First-principles data

Within PBEsol, a silicon atom occupying an aluminum lattice site in AlHf₂ (I4/mcm) (12.5% Si-doped) is found to have a N(E) within ~0.4 eV of EF of 1.035 states/eV per atom.
Within r2SCAN, a (112̄0) slab of VInMgCl₆ (P312) (9.5 Å slab) is found to have a magnetic moment of 0.22 μB/atom.